DFT results

Compound & Case & Functional & Remark & E$_{ads}$ of the molecule (negative = bound) [eV] \\
\hline
amorphous SiO$_2$ film surface with an areal OH density of 4.1/nm² & WF6 adsorbed on a full inhibitor layer of acetic acid (bound by AcOH + OH* → C2H3O2* + H2O; 3.4 per nm²), less one molecule per cell,, 1.45 nm² periodic slab model & ωB97M-V//r2SCAN+rVV10 & not checked against measurements; one patch of a glass that a learned potential made; the slab has a lower form & -0.38 \\
Ru (0001), bare & HfI4 adsorbed on a full inhibitor layer of acetylacetone (enol) (bound by Hacac → C5H7O2* + ½ H2; 2.5 per nm²), less one molecule per cell,, 1.57 nm² periodic slab model & rev-vdW-DF2//r2SCAN+rVV10 & not checked against measurements & -1.71 \\